First-principles data

| Compound | Symmetry | Case | Theory | Remark | Result |
|---|---|---|---|---|---|
| α-alumina | R$\bar{3}$c, rhombohedral | F dopant on an O site paired with H in an interstitial position, charge 0, C1 symmetry, local vibrational mode: the 3rd highest of 3 | r2SCAN meta-GGA | - | harmonic isotopic shift on replacing a nearby ¹⁶O with ¹⁸O -3.7 1/cm |
| alpha-quartz silica | P3$_{2}$21, trigonal | B in an interstitial position, charge -1, C1 symmetry, local vibrational mode: the highest of 2, mainly a stretch of O-B | r2SCAN meta-GGA | its lab check passed, but had no case like this | Δω$_{harm}$ (¹¹B→¹⁰B at defect B) 38.9 1/cm; harmonic wavenumber shift Δν for ¹⁸O-for-¹⁶O substitution at one oxygen atom 1.31 Å from the defect's boron -34.2 1/cm |